Calculated properties

1. Ba2SrCaSe3S [C2/m], C2/m order with 42% unlike pairs: r2SCAN energy of formation -2.36 eV per atom